First-principles data

compound & symmetry & system & functional & theoretical E_LUMO − E_HOMO [eV] & net spin magnetic moment per cell [μ_B] & max. atomic spin moment ms [μ_B] \\
\hline
AgC2N3 & Pnma & As_C (site 2 of 2), 1/16 substitution & hybrid DFT (HSE06) & 1.505 & 1 & 0.521 \\